First-principles data

With r2SCAN+rVV10//rev-vdW-DF2, we obtain for SiBr2I* → SiBr2* + I* on the Si-terminated C54-TiSi2(111) surface (remark: not checked against measurements) a reaction energy at infinite separation of the adsorbed species of -0.20 eV.